First-principles data

According to r²SCAN+rVV10, GeSiSn2(001) (space group P21/m) (7.0 Å film, hydrogen-capped) has an ionization potential of 4.78 eV.
At the SCAN level, the (010) surface of GaAlS3 (space group Pnma) (7.1 Å film) shows an ionization potential of 6.97 eV.
According to WC, Pb2SSe(100) (space group Pmn21) (8.6 Å film) has an ionization potential of 4.55 eV.
At the SCAN+rVV10 level, the (10-11) surface of Li2CaAg2As2 (space group R-3m) (11.2 Å film) shows an ionization potential of 3.71 eV.
According to DFT-r2SCAN, AsIn3P2(010) (space group Cc) (6.3 Å film) has an ionization potential of 5.35 eV.
Experiment gives O2Sn (P42/mnm) an ionisation energy of 7.9 eV (valence band maximum relative to vacuum). According to DFT-PBEsol, O2Sn(001) (space group Fd-3m) (8.9 Å film) has an ionization potential of 6.39 eV.
At the mTASK level, GaInP2(010) (space group Cm) (10.0 Å film) shows an ionization potential of 5.40 eV.
At the DFT-PBEsol level, Cl2IK(001) (space group C2/c) (13.0 Å film) shows an ionization potential of 6.34 eV.
According to DFT-HSE06, BaPdTe(110) (space group I41md) (11.4 Å film) has an ionization potential of 3.69 eV.
According to DFT-PBEsol, the (110) surface of NiWO4 (space group P2/c) (3.5 Å film) (remark: not the ground state) has an ionization potential of 6.57 eV.
At the optB88-vdW level, a sheet of YHBrI (space group P63mc) (3 layers) (remark: doubtful) shows an ionization potential of 5.79 eV.
At the DFT-HSE06 level, P6Sc5Y(010) (space group C2/m) (5.6 Å film) shows an ionization potential of 4.46 eV.
According to DFT-r2SCAN, Au2Ca2PSb(11-20) (space group P3m1) (6.7 Å film) has an ionization potential of 4.48 eV.
At the r²SCAN+rVV10 level, Ca3N2(11-20) (space group P-3m1) (5.8 Å film) shows an ionization potential of 3.02 eV.
According to DFT-r2SCAN, the (11-20) surface of Ga3NPSb (space group P3m1) (5.6 Å film) has an ionization potential of 5.03 eV.
At the HSEsol level, the (010) surface of CsLiCdO2 (space group P-1) (11.2 Å film) shows an ionization potential of 4.39 eV.
At the r²SCAN+SOC level, the (110) surface of Ag2ZnF5 (space group Cmcm) (8.0 Å film) shows an ionization potential of 6.85 eV.
At the r²SCAN+D4 level, an ultrathin sheet of LiCN4H2O shows an ionization potential of 5.94 eV.
According to PBEsol+D3(BJ), an ultrathin sheet of Br2CdI2Pb (space group C2/m) (2 layers) has an ionization potential of 6.28 eV.
According to MS0, a (110) film of CdO (about 11 Å thick) has an ionization potential of 4.77 eV.
According to r²SCAN+rVV10, CaO8V3(110) (space group C2/m) (9.3 Å film) has an ionization potential of 5.64 eV.
According to DFT-r2SCAN, Cl6CsHgIn(11-20) (space group P312) (13.5 Å film) has an ionization potential of 7.65 eV.
At the DFT-PBEsol level, Si3Sn(010) (space group Imm2) (13.2 Å film, hydrogen-capped) shows an ionization potential of 4.27 eV.
At the DFT-HSE06 level, the (010) surface of PtNi2Ag3O6 (space group C2/m) (9.0 Å film) shows an ionization potential of 6.00 eV.
At the DFT-r2SCAN level, the (001) surface of AgAs2 (space group P21/c) (11.6 Å film) shows an ionization potential of 4.89 eV.
At the DFT-r2SCAN level, Br5Cs2Ni(100) (space group I4mm) (15.0 Å film) shows an ionization potential of 6.29 eV.
According to DFT-r2SCAN, FO3SeY(010) (space group P21/m) (3.5 Å film) has an ionization potential of 6.57 eV.
At the TASK level, Br4CaLi2(110) (space group C2/m) (8.1 Å film) shows an ionization potential of 7.50 eV.
At the r²SCAN+rVV10 level, a sheet of Zr2Se3Te (space group Cc) (2 layers) shows an ionization potential of 5.50 eV.
At the DFT-HSE06 level, Hf2O8TiW(010) (space group Imm2) (10.1 Å film) shows an ionization potential of 4.43 eV.
At the r²SCAN+D3(BJ)-ATM level, trigonal F6Li2Zr(11-20) (5.0 Å film) shows an ionization potential of 9.11 eV.
At the WC level, HgSnTe4Tl2(100) (space group I-42m) (8.4 Å film) shows an ionization potential of 5.32 eV.